Simulation summary

Task: estimate the SevenNet-0 (machine-learned potential) result for HfPt8 (I4/mmm) (remark: without LO-TO splitting).
Answer: highest zone-center phonon frequency 130 cm-1

Q: What does GAM give for Ga3AlAs2Sb2 (R3m) (+2% uniaxial strain along [1-100], other dimensions held) (remark: without LO-TO splitting)?
A: The highest zone-center phonon frequency is 322 cm-1.

Task: estimate the DFT (PBEsol) result for tetragonal Ni5GeAl (P4/mmm) (remark: without LO-TO splitting).
Answer: highest zone-center phonon frequency 386 cm-1

Task: estimate the r2SCAN+D3(BJ) result for monoclinic AuAsSe (Cm) (remark: without LO-TO splitting).
Answer: highest zone-center phonon frequency 213 cm-1

Task: estimate the DFT (r2SCAN) result for YPb2 (Cmcm) (remark: without LO-TO splitting).
Answer: highest zone-center phonon frequency 150 cm-1

Task: estimate the DFT (PBEsol) result for tetragonal MoMnFeAl (P4mm) (biaxially strained by +3.6% in the (100) plane) (remark: without LO-TO splitting).
Answer: highest zone-center phonon frequency 334 cm-1

Q: What does DFT (r2SCAN) give for tetragonal Ag4BC (P4/mmm) (remark: without LO-TO splitting)?
A: The highest zone-center phonon frequency is 306 cm-1.

Q: What does HSEsol give for MgVGe (P4/nmm) (at 4 GPa) (remark: without LO-TO splitting)?
A: The highest zone-center phonon frequency is 322 cm-1.